## ZnAlBSe4 (I-4)
GGA-PBEsol results
static permittivity: 9.3

## Li6H5F (C2/m)
optB88-vdW results
remark: doubtful: it includes the strain energy of another functional's geometry
energy of mixing from LiF and LiH in the Fm-3m structure: 10.95 meV/atom

## rhombohedral Bi₂Pb₃S₆ (R3̄m)
r2SCAN+rVV10 results
mean electron mass: 0.27 m_e

## cubic V₃Te (Pm3̄n)
PET-OMAD-S (machine-learned potential) results
longitudinal speed of sound in a polycrystal: 6.359 km/s
transverse speed of sound in a polycrystal: 3.660 km/s
elastic Debye temperature: 498.0 K

## orthorhombic MnV₂Hf (Immm)
PET-OMat-S (machine-learned potential) results
volume: 14.7 Å³/atom

## tetragonal Ga₂Mn₄VTa (I4/mmm)
PBEsol+SOC results
remark: doubtful: the result may owe much to the strain of another method's geometry
net moment: 0.59 μB/atom

## Sr2IrRuFe2Si4 (C222)
LDA results
density of states within about 0.2 eV of the Fermi level: 0.655 states/eV per atom

## tetragonal CuAu₂Mo (P4mm)
HSE results
density of states within about 0.2 eV of the Fermi level: 0.427 states/eV per atom

## tetragonal In₂MgGeN₄ (I4̄2m), using the MgIn₂SnN₄ cell parameters
HSE12 results
theoretical band gap: 1.92 eV

## monoclinic ScYGe₂O₇ (C2)
r²SCAN results
mean electron mass: 0.48 m_e

## monoclinic CaLi₂I₄ (C2/m)
DD-RSH-CAM+SOC results
theoretical smallest direct gap: 6.091 eV

## rhombohedral SnCdPAs (R3m)
r2SCAN+D3(BJ)-ATM results
density of states within about 0.2 eV of the Fermi level: 0.053 states/eV per atom

## cubic Cd₅Mg₃C₄ (P4̄3m)
r²SCAN results
density: 6.230 g/cm³
mean distance to the nearest neighbour: 2.426 Å
lattice constant a: 5.668 Å
mean distance from Mg to its 4 nearest neighbours: 2.427 Å
mean distance from Cd to its 4 nearest neighbours: 2.472 Å

## orthorhombic ZrGe (Cmcm), biaxial ε∥ = +3%, (001) plane
GGA-PBEsol results
theoretical band gap: 0.00 eV
measured: unstrained ZrGe (Pnma): band gap 0 eV (metallic, no gap)

## rhombohedral SnCdPb₂Te₄ (R3m)
B3LYP results
theoretical smallest direct gap: 1.329 eV

## MgY4Se7 (Cm)
GGA-PBEsol results
remark: doubtful
static permittivity: 20.4

## rhombohedral AlIn₅N₆ (R3)
GFN1-xTB (tight binding) results
volume: 16.5 Å³/atom

## hexagonal Sr₂Li₂PAs (P6̄m2)
HLE16 results
mean electronic relative permittivity: 6.863
long-wavelength refractive index (mean over directions): 2.620

## tetragonal CuWTi₂ (P4/mmm)
PET-OMAD-S (machine-learned potential) results
volume: 14.8 Å³/atom

## La3Al2 (Immm), on the lattice of La3In2
r²SCAN results
mean distance to the nearest neighbour: 3.097 Å
mean distance from the Al site to its 9 nearest neighbours: 3.360 Å

## trigonal SnZrHfTe₆ (P3m1)
optPBE-vdW results
volume: 33.1 Å³/atom

## Ca4AsSbO (I4mm)
r2SCAN+D3(BJ) results
mean electron mass: 0.26 m_e

## Bi2OS2 (Ibam), +4.5% shear strain between [100] and [001]
GGA-PBEsol results
energy relative to the unstrained cell: 3.029 meV/atom
shear stress: 1.069 GPa

## Rb2PoBr6 (I4/m)
SG4 results
energy of formation: -1.18 eV/atom

## monoclinic ScBrI₂ (C2/m)
BEEF-vdW results
volume: 38.8 Å³/atom

## tetragonal Zn₃Pd (I4/mmm)
r2SCAN+SOC results
volume: 13.9 Å³/atom

## monoclinic In₂SrBa₂P₄ (C2/m)
PET-MAD-S 1.6 (machine-learned potential) results
bulk modulus: 43 GPa

## ZrPtS3Te (P3m1)
rVV10 results
bulk modulus: 40 GPa

## monoclinic BiCrO₄ (C2/c)
GGA-PBEsol results
remark: doubtful: it relaxed to a cell whose proportions differ from the given one's by over 8%
density of states within about 0.4 eV of the Fermi level: 0.357 states/eV per atom
spin polarisation near the Fermi level: 82.41 %
shear modulus (Hill average): 41.83 GPa
Young's modulus (Hill average): 113.5 GPa
largest spin moment on one atom: 0.778 μB
Poisson's ratio (Hill average): 0.357

## stannite-type ZnCu₂GeSe₄
CAM-B3LYP results
theoretical band gap: 3.38 eV
measured: ZnCu2GeSe4 (phase not stated): band gap 1.63 eV (direct)

## trigonal Ta₂TiCN₂ (P3m1)
HSE results
volume: 10.6 Å³/atom

## rhombohedral CrZnF₆ (R3̄), -1.2% uniaxial deformation along [0001]
MACE-MPA-0 (machine-learned potential) results
energy relative to the unstrained cell: 0.360 meV/atom
uniaxial stress, positive in tension: -0.711 GPa